formula  symmetry  functional  hole mass (along c) [m_e]
CrNdO4Cl  C2/m  r2SCAN meta-GGA  0.56